First-principles data

We ran EAM (force field) on C15b ZrCu5 and found that its atomic volume is 12.9 Å3/atom.